Simulation summary

| formula | space group | system | theory | remark | result | expt. |
|---|---|---|---|---|---|---|
| Au4HfS4 | I-42m | - | PET-OMAD-S (machine-learned potential) | - | formation energy -0.28 eV per atom | - |
| Mg2Cd2SeTe3 | Cm | - | r2SCAN | - | shortest distance from Se to its first shell of neighbours 2.637 Å; longest distance from Se to its first shell of neighbours 2.702 Å | - |
| L12 Cu3Au | Pm-3m | - | AM05 | - | density of states within about 0.2 eV of the Fermi level 0.287 states/eV per atom; mean Fermi velocity 8.853 10⁵ m/s; shear modulus (Hill average) 50.75 GPa; Young's modulus (Hill average) 138.6 GPa; elastic constant C11 197.4 GPa; elastic constant C12 158.6 GPa | C11 187 GPa (L1_2, single crystal, 298 K), C12 138.3 GPa (fcc, single crystal, ordered); Cu3Au (fcc, Fm-3m): Young's modulus 114.74 GPa (polycrystal) |
| TiSSe | P3m1 | - | optB88-vdW | - | density of states within about 0.2 eV of the Fermi level 0.213 states/eV per atom; mean Fermi velocity 3.305 10⁵ m/s | - |
| Pb2TiSnO6 | Pmm2 | under biaxial strain of -0.75% in the (001) plane | LDA | - | calculated band gap 2.13 eV | - |
| gamma-TiCu | P4/nmm | -1% biaxial strain in the (100) plane | PBEsol | - | lattice constant c 5.784 Å; density 6.719 g/cm³; mean distance to the nearest neighbour 2.565 Å; shortest distance from Ti to its first shell of neighbours 2.601 Å; strain normal to the (100) plane 1.258 % | unstrained TiCu (B11, P4/nmm): a = 3.12, c = 5.92 Å; unstrained TiCu (amorphous): density 6.25 g/cm³ |
| Pb2InNbO6 | Amm2 | - | SevenNet-0 (machine-learned potential) | without LO-TO splitting | highest zone-center phonon frequency 713 cm⁻¹ | - |
| SnSi4C5 | Imm2 | under biaxial strain of -0.5% in the (001) plane | mBJ | - | mean electron effective mass 0.33 electron masses | - |
| NbPI | P-6m2 | +1.5% biaxial strain in the (0001) plane | r2SCAN+rVV10 | - | density of states within about 0.2 eV of the Fermi level 1.023 states/eV per atom | - |
| ScSbSeTe2 | - | sheet | r2SCAN | - | calculated smallest direct gap 1.293 eV | - |
| Mg2HgSeTe2 | P3m1 | - | HSEsol | - | calculated band gap 1.33 eV | - |
| Tl2As2TiS6 | P-3 | - | optB88-vdW | - | hole mass (harmonic mean over directions) 0.533 m_e | - |